Computed values

DFT-HSE06 gives orthorhombic ZnV2O6 (Amm2) a formation energy from the elements of -2.19 eV atom⁻¹.

rev-vdW-DF2 predicts that monoclinic TaNbS4 (Cm) has a calculated energy band gap of 0.00 eV.

HISS gives trigonal SrRuTeO6 (P312) ((0001) in-plane biaxial strain of -0.75%) a maximum local spin moment of 1.393 Bohr magnetons.

DFT-PBEsol gives cubic CsRbV2N4 (F-43m) ((001) in-plane biaxial strain of -2.4%) an elastic strain energy of 7.701 meV atom⁻¹ and a ⟨σ∥⟩ (tension positive) of -2.912 GPa.

GW (G0W0@r²SCAN) gives Rb2TlPO4 (Imm2) (on the lattice of K2TlPO4) a calculated energy band gap of 5.88 eV.

DFT (LDA) predicts that orthorhombic WRu6Ti5 (Cmmm) has a formation energy from the elements of -0.61 eV atom⁻¹.

MACE-MPA-0 (machine-learned potential) predicts that Al7Sb5As2 (R3m) (at 1.5 GPa) has an average volume per atom of 27.3 Å^3/atom.

DFT-HSE06 gives triclinic Ag2Al2STe3 (P1) (P1 configuration, 50% heteroatomic pairs) a total-energy difference E − E(ordered C2) of 0.007 meV atom⁻¹.

DFT-PBEsol gives tetragonal Nd2MnReGa2 (P-4m2) a magnetic moment of 1.55 Bohr magnetons per atom.

DFT-PBEsol predicts that tetragonal Ta5WMn4 (P4/mmm) (pressurized to 12 GPa) has a density of states within about 0.2 eV of the Fermi energy of 0.509 states/eV per atom.

SCAN+rVV10 gives HfNbPtS6 (P3m1) (-1% uniaxial strain along [11-20]) a reflectance at 589 nm of 36.61 %, a refractive index n (λ = 589 nm) of 3.784, a 589 nm extinction coefficient of 0.996, a refractive index n (λ = 193 nm) of 2.302 and a 193 nm extinction coefficient of 1.737.

DFT-r2SCAN predicts that Mg2ZrGeN4 (P2/m) has an average volume per atom of 10.6 Å^3/atom.